DFT results

According to transition-state theory on r2SCAN+rVV10, the reaction MoCl5 → MoCl4* + Cl* at a full inhibitor layer of butanethiol (bound by BuSH + OH* → C4H9S* + H2O; 5.8 per nm²) on hydroxylated hexagonal La2O3(0001), with 10.0 OH per nm² (1.20 nm² cell, gas at 10 Pa) (remark: not checked against measurements; a structure isn't fully relaxed; a surface atom is drawn up, over an unknown barrier; from a constrained structure, not a true saddle; the slab has a lower form; the surface has many forms, and lower ones may exist; with estimated vibrations) has a log10 of the rate constant from the adsorbed state in s⁻¹ at 400 °C of -16.2.
At the transition-state theory on rev-vdW-DF2//r2SCAN+rVV10 level, the reaction Ru(EtCp)2 → Ru(EtCp)* + EtCp* (Ru(EtCp)2 = bis(ethylcyclopentadienyl)ruthenium) at a full inhibitor layer of butylphosphonic acid (bound by BuPO3H2 → PC4H10O3* + ½ H2; 5.4 per nm²), less one molecule per cell, on bare Cu(111) (1.48 nm² cell, gas at 10 Pa) (remark: not checked against measurements; a surface atom is drawn up, over an unknown barrier; from a constrained structure, not a true saddle; the inhibitors move aside, over an unknown barrier; the reference layer relaxed to a lower form; with estimated vibrations) shows a log10 of the rate constant from the adsorbed state in s⁻¹ at 250 °C of -23.4.
According to transition-state theory on optB88-vdW//r2SCAN+rVV10, the reaction Co(CO)2* + H2 → CoH(CO)2* + H* (with that H on an atom that held the fragment) on product state of O-H* + CoCp(CO)2 → O-Co(CO)2* + CpH on a-SiO2 at 4.1 OH nm⁻² (10 Pa gas pressure, 1.45 nm² cell) (remark: not checked against measurements; a higher saddle may lie on the way; a lower path may exist; one patch of a glass that a learned potential made; other bonds change too; the precursor's own reaction is doubtful; the slab has a lower form; with estimated vibrations) has a log10 of the rate constant from the adsorbed state in s⁻¹ at 250 °C of 4.0.
According to transition-state theory on optB88-vdW//r2SCAN+rVV10, the reaction HfCp2Cl2 → C10H9Cl2Hf* + H* (by C-H scission; HfCp2Cl2 = dichlorobis(cyclopentadienyl)hafnium) at a full inhibitor layer of butanethiol (bound by BuSH → C4H9S* + ½ H2; 6.1 per nm²) on bare W(110) (1.48 nm² cell, gas at 10 Pa) (remark: not checked against measurements; from a constrained structure, not a true saddle; the inhibitors move aside, over an unknown barrier; with estimated vibrations) has a log10 of the rate constant from the adsorbed state in s⁻¹ at 250 °C of -57.0.
At the transition-state theory on optB88-vdW//r2SCAN+rVV10 level, the reaction Mo(cht)(CO)3 → Mo(cht)(CO)2* + CO* (Mo(cht)(CO)3 = tricarbonyl(cycloheptatriene)molybdenum) at a full inhibitor layer of trimethoxy(propyl)silane (bound by Si(nPr)(OMe)3 → SiC5H13O2* + CH3O*; 1.7 per nm²) on TiN (100), bare (10 Pa gas pressure, 1.78 nm² cell) (remark: not checked against measurements; the top may be a constrained point on the way into the layer; with estimated vibrations) shows a log10 of the rate constant from the adsorbed state in s⁻¹ at 250 °C of -2.8.
At the transition-state theory on rev-vdW-DF2//r2SCAN+rVV10 level, the reaction O-H* + HfCpCl3 → O-HfCl3* + CpH (HfCpCl3 = trichloro(cyclopentadienyl)hafnium) at a full inhibitor layer of acetylacetone (enol) (bound by Hacac + OH* → C5H7O2* + H2O; 3.3 per nm²) on a-HfO2 slab with 6.7 surface OH per nm² (10 Pa gas pressure, 1.19 nm² cell) (remark: not checked against measurements; a surface atom is drawn up, over an unknown barrier; an unconfirmed saddle; one patch of a glass that a learned potential made; with estimated vibrations) shows a log10 of the rate constant from the adsorbed state in s⁻¹ at 250 °C of -8.5.
At the transition-state theory on HSE06-D3(BJ)//r2SCAN+rVV10 level, the reaction Ru(cymene)(chd·H)* + H2 → RuH(cymene)(chd·H)* + H* (with that H on an atom that held the fragment) on β-Si3N4(0001) with 6.0 OH and 6.0 NH per nm², carrying the product of O-H* + Ru(cymene)(chd) → O-Ru(cymene)(chd·H)* (1.50 nm² cell, gas at 10 Pa) (remark: not checked against measurements; a lower path may exist; the slab has a lower form; with estimated vibrations) shows a log10 of the rate constant from the adsorbed state in s⁻¹ at 250 °C of 2.1.
At the transition-state theory on rev-vdW-DF2//r2SCAN+rVV10 level, the reaction C4H12NOSi* + H2O → C4H13NOSi + OH* at a full inhibitor layer of bis(dimethylamino)dimethylsilane (bound by SiMe2(NMe2)2 + H* → SiC4H12N* + C2H7N; 2.0 per nm²) on amorphous MoO3 with 4.1 OH per nm² (a model of molybdenum's native oxide) (1.46 nm² cell, gas at 10 Pa) (remark: r2SCAN+rVV10 missed its lab check on layers' densities and losses; from a constrained structure, not a true saddle; one patch of a glass that a learned potential made; with estimated vibrations) shows a log10 of the rate constant from the adsorbed state in s⁻¹ at 250 °C of 2.3.
At the transition-state theory on rev-vdW-DF2//r2SCAN+rVV10 level, the reaction SiH2(NEt2)2 → C8H21N2Si* + H* (by C-H scission; SiH2(NEt2)2 = bis(diethylamino)silane) at a full inhibitor layer of butanethiol (bound by BuSH → C4H9S* + ½ H2; 5.7 per nm²), less one molecule per cell, on clean (0001) facet of Ru (10 Pa gas pressure, 1.57 nm² cell) (remark: not checked against measurements; an unconfirmed saddle; with estimated vibrations) shows a log10 of the rate constant from the adsorbed state in s⁻¹ at 250 °C of -0.6.
According to transition-state theory on optB88-vdW//r2SCAN+rVV10, the reaction Ru(tmm)(CO)3 → RuC6H6O2* + CO* (Ru(tmm)(CO)3 = tricarbonyl(trimethylenemethane)ruthenium) at a full inhibitor layer of (dimethylamino)trimethylsilane (bound by SiMe3(NMe2) → SiC3H9* + C2H6N*; 1.1 per nm²), less one molecule per cell, on Mo(110) with a (2×1) overlayer of 0.5 ML O in threefold hollow sites (10 Pa gas pressure, 1.82 nm² cell) (remark: not checked against measurements; from a constrained structure, not a true saddle; with estimated vibrations) has a log10 of the rate constant from the adsorbed state in s⁻¹ at 250 °C of 10.8.
According to transition-state theory on rev-vdW-DF2//r2SCAN+rVV10, the reaction O-[C3H9Si]* + ZnEt2 → O-ZnEt* + [C3H9Si]Et (ZnEt2 = diethylzinc) at a full inhibitor layer of (dimethylamino)trimethylsilane (bound by SiMe3(NMe2) + H* → SiC3H9* + C2H7N; 2.7 per nm²), less one molecule per cell, on amorphous Al2O3 with 7.2 OH per nm² (1.11 nm² cell, gas at 10 Pa) (remark: not checked against measurements; one patch of a glass that a learned potential made; the slab has a lower form; with estimated vibrations) has a log10 of the rate constant from the adsorbed state in s⁻¹ at 250 °C of -9.8.
According to transition-state theory on optB88-vdW//r2SCAN+rVV10, the reaction Ru(cymene)(chd·H)* + H2 → RuH(cymene)(chd·H)* + H* (with that H on an atom that held the fragment) on Ru(cymene)(chd)-dosed a-Ta2O5, 4.7 OH/nm², i.e. O-H* + Ru(cymene)(chd) → O-Ru(cymene)(chd·H)* (10 Pa gas pressure, 1.27 nm² cell) (remark: not checked against measurements; a lower path may exist; one patch of a glass that a learned potential made; the slab has a lower form; with estimated vibrations) has a log10 of the rate constant from the adsorbed state in s⁻¹ at 250 °C of 1.7.
At the transition-state theory on HSE06-D3(BJ)//r2SCAN+rVV10 level, the reaction Si-H* + MoOCl4 → Si-(MoOCl4·H)* on H-terminated Si(110) (one H per top-layer Si atom) (10 Pa gas pressure, 1.25 nm² cell) (remark: r2SCAN+rVV10 missed its lab check on sticking probabilities; an electron probably moves on adsorption; its electronic state is in doubt; the path was followed in a higher electronic state; with estimated vibrations) shows a log10 of the rate constant from the adsorbed state in s⁻¹ at 250 °C of 4.7.
At the transition-state theory on HSE06-D3(BJ)//r2SCAN+rVV10 level, the reaction Zr(NMe2)4 → Zr(NMe2)3* + NMe2* (Zr(NMe2)4 = tetrakis(dimethylamido)zirconium) at a full inhibitor layer of acetylacetone (enol) (bound by Hacac + OH* → C5H7O2* + H2O; 3.0 per nm²) on hydroxylated monoclinic ZrO2(-111), with 4.5 bridging OH per nm² (1.33 nm² cell, gas at 10 Pa) (remark: not checked against measurements; from a constrained structure, not a true saddle; with estimated vibrations) shows a log10 of the rate constant from the adsorbed state in s⁻¹ at 250 °C of -30.4.
At the transition-state theory on optB88-vdW//r2SCAN+rVV10 level, the reaction CoCp2 → C10H9Co* + H* (by C-H scission; CoCp2 = bis(cyclopentadienyl)cobalt) at a full inhibitor layer of butanethiol (bound by BuSH → C4H9S* + ½ H2; 6.1 per nm²) on bare Co(0001) (1.47 nm² cell, gas at 10 Pa) (remark: not checked against measurements; a surface atom is drawn up, over an unknown barrier; from a constrained structure, not a true saddle; its electronic state is in doubt; with estimated vibrations) shows a log10 of the rate constant from the adsorbed state in s⁻¹ at 250 °C of -40.6.